We ran r2SCAN with HSE06 band edges on the Mg(Si) defect in alpha-N4Si3 (P31c, #159) (Wyckoff 6c, x = 0.09, y = 0.83, z = 0.29) (remark: further charges may be stable) and found that its emission width at 300 K (electron capture at charge -1) is 0.67 eV.
When the V(P) defect in AsBaCaMgP (Cmc21, #36) (in the growth regime where the defect forms most readily) is calculated with r2SCAN+rVV10 with HSE06 band edges (remark: further charges may be stable), the formation energy with Fermi level in mid gap is 0.68 eV.